Simulation summary

the second transition state for In–N bond cleavage by aqueous F⁻ in the InN cluster model InCl2(H2O)-NHIn(OH)2(H2O) (3 further explicit waters, etchant at 1 mol/L, a path on which the metal first binds the new group; at this point: In-N breaks) was studied in ωB97M-V/SMD//B3LYP-D4, where its WBI of the In–N bond to the leaving group equals 0.10, its central In atomic charge (IAO) equals 1.32 e and its partial charge on the leaving nitrogen from intrinsic atomic orbital analysis equals -1.03 e.